Computed values

Formula	Symmetry	Functional	Elastic constant C44 [GPa]	Poisson's ratio (Hill average)	Longitudinal speed of sound in a polycrystal [km/s]	Transverse speed of sound in a polycrystal [km/s]	Elastic Debye temperature [K]
MoPd8	I4/mmm	PBEsol	110.8	0.338	5.185	2.562	350.9